Simulation summary

SiH(NMe2)3 adsorbed on bare α-Al2O3(0001), coverage 0.73 per nm², intact | rev-vdW-DF2//r2SCAN+rVV10 (remark: not checked against measurements) | adsorption energy (negative if bound): -2.16 eV
Sn(NMe2)4 adsorbed on amorphous SiO2 with 4.1 OH per nm², coverage 0.69 per nm², intact | RPBE-D3//r2SCAN+rVV10 (remark: the same calculation in r2SCAN+rVV10 missed its lab check; one small patch, and a learned potential made the glass; the surface is metastable, as it has a lower form; at best metastable, as a reacted form is lower in r2SCAN+rVV10) | adsorption energy (negative if bound): -1.56 eV
SiMe3F adsorbed on bare Ge(100), with buckled dimers (p(2×2)), molecularly adsorbed at 0.78 per nm² | ωB97M-V//r2SCAN+rVV10 (remark: the same calculation in r2SCAN+rVV10 missed its lab check) | adsorption energy (negative if bound): -0.72 eV
SiCl4 adsorbed on bare amorphous InGaZnO4, coverage 0.86 per nm², intact | HSE06-D3//r2SCAN+rVV10 (remark: not checked against measurements; one small patch, and a learned potential made the glass; at best metastable, as a reacted form is lower in r2SCAN+rVV10) | adsorption energy (negative if bound): -1.50 eV
CH3CHNCH3 adsorbed on Al/Ir-terminated IrAl(110) | rev-vdW-DF2 (remark: this method missed its lab check) | adsorption energy (negative if bound): -1.48 eV | formation energy (against CH4(g), NH3(g) and H2(g)): 1.98 eV
HfI4 over a complete fcc-hollow H adlayer on Ru(0001), molecularly adsorbed at 0.99 per nm² | r2SCAN+rVV10 (remark: not checked against measurements) | adsorption energy (negative if bound): -0.71 eV
SiMe3(NMe2) adsorbed on bare GaAs(110), molecularly adsorbed at 0.74 per nm² | HSE06-D3//r2SCAN+rVV10 (remark: the same calculation in r2SCAN+rVV10 missed its lab check) | adsorption energy (negative if bound): -1.19 eV
HfCl4 on bare beta-Si3N4(10-10), molecularly adsorbed at 0.76 per nm² | rev-vdW-DF2//r2SCAN+rVV10 (remark: not checked against measurements; partly dissociated, with a bond stretched by over 18%; at best metastable, as a reacted form is lower in r2SCAN+rVV10) | adsorption energy (negative if bound): -1.83 eV
CoCp(CO)2 adsorbed on Si-terminated CoSi2(111) precovered with 16.1 Si per nm², surface cell area 1.49 nm² | rev-vdW-DF2 (remark: this method missed its lab check on clean surfaces) | adsorption energy (negative if bound): -0.86 eV | change in adsorption energy from the clean surface (positive if weaker): 0.46 eV
AlEt3 adsorbed on bare θ-TaN(0001), ending in Ta, coverage 1.12 per nm², intact | r2SCAN+rVV10 (remark: this method missed its lab check; counts from the monomer, though the vapour can be largely dimers; the surface is metastable, as it has a lower form) | adsorption energy (negative if bound): -3.08 eV
SiCl4 on Si(111) terminated by one OH group per surface Si atom, molecularly adsorbed at 0.87 per nm² | ωB97M-V//r2SCAN+rVV10 (remark: not checked against measurements; an idealized termination) | adsorption energy (negative if bound): -0.35 eV
MeOH adsorbed on amorphous Si2N2O with 1.7 NH2, 3.4 OH and 3.4 NH per nm², coverage 0.85 per nm², intact | ωB97M-V//r2SCAN+rVV10 (remark: not checked against measurements; one small patch, and a learned potential made the glass; the surface is metastable, as it has a lower form) | adsorption energy (negative if bound): -0.88 eV
atomic I adsorbed on Al-terminated θ-CuAl2(001) precovered with 10.9 Al per nm², surface cell area 1.46 nm² | optB88-vdW//rev-vdW-DF2 (remark: the same calculation in rev-vdW-DF2 missed its lab check on clean surfaces) | adsorption energy (negative if bound): -2.98 eV | change in adsorption energy from the clean surface (positive if weaker): -0.15 eV
H2Se on the bare (101) surface of anatase TiO2, molecularly adsorbed at 0.86 per nm² | HSE06-D3//r2SCAN+rVV10 (remark: not checked against measurements) | adsorption energy (negative if bound): -0.80 eV
SiMe4 adsorbed on bare W(110), molecularly adsorbed at 0.88 per nm² | rev-vdW-DF2 (remark: the same calculation in r2SCAN+rVV10 missed its lab check) | adsorption energy (negative if bound): -0.42 eV
atomic O adsorbed on GaN(10-10), with one F on each top Ga and one H on each top N, adsorbate loading of 1.01 per nm² | RPBE-D3//r2SCAN+rVV10 (remark: not checked against measurements; a bond of the surface opens) | adsorption energy (negative if bound): -2.01 eV | adsorption energy (against half a free O2 molecule): 0.89 eV
N2 on the (111) surface of rhodium | rev-vdW-DF2 (remark: this method missed its lab check) | adsorption energy (negative if bound): -0.64 eV | formation energy (against NH3(g) and H2(g)): 1.05 eV
HF on the (211) surface of iridium | optB88-vdW//rev-vdW-DF2 (remark: the same calculation in rev-vdW-DF2 missed its lab check) | adsorption energy (negative if bound): -0.29 eV
H2 on the (321) surface of molybdenum | r2SCAN+rVV10//rev-vdW-DF2 (remark: the same calculation in rev-vdW-DF2 missed its lab check) | adsorption energy (negative if bound): -0.57 eV
NF3 adsorbate on a clean bixbyite Y2O3(111) slab, molecularly adsorbed at 0.52 per nm² | ωB97M-V//r2SCAN+rVV10 (remark: not checked against measurements; at best metastable, as a reacted form is lower in r2SCAN+rVV10) | adsorption energy (negative if bound): -0.47 eV
MoF6 adsorbate on a fluorinated m-HfO2(-111) slab, 18.3 F atoms/nm², molecularly adsorbed at 0.76 per nm² | RPA+rSE@PBEsol//r2SCAN+rVV10 (remark: not checked against measurements; the surface is metastable, as it has a lower form; a bond of the surface opens) | adsorption energy (negative if bound): -0.52 eV
ZnEt2 adsorbed on TiN(111), with a full layer of O in the places of the next N, molecularly adsorbed at 0.68 per nm² | r2SCAN+rVV10 (remark: not checked against measurements; an idealized termination) | adsorption energy (negative if bound): -0.54 eV
La(iPrCp)3 adsorbed on bare Cu(111), molecularly adsorbed at 0.67 per nm² | rev-vdW-DF2 (remark: the same calculation in r2SCAN+rVV10 missed its lab check) | adsorption energy (negative if bound): -1.51 eV
CH3Br adsorbed on the Si-terminated NbSi2(10-12) surface | rev-vdW-DF2 (remark: this method missed its lab check) | adsorption energy (negative if bound): -0.51 eV | formation energy (against CH4(g), HBr(g) and H2(g)): 0.25 eV